compound  case  method  remark  quadrupole coupling C_Q of ¹⁷O [MHz]  field-gradient asymmetry η
InGaZnO4 with an amorphous structure  O atom (bonded to 1 Ga and 2 Zn; 3.81 Å from the defect) at an O vacancy (charge 0; the missing O was bonded to 2 In and 1 Zn; nearest metals In at 1.7 Å, In at 2.0 Å, Zn at 2.6 Å, Ga at 3.4 Å and Ga at 3.7 Å)  r2SCAN  such values missed their lab check; a learned potential made the glass  4.41  0.09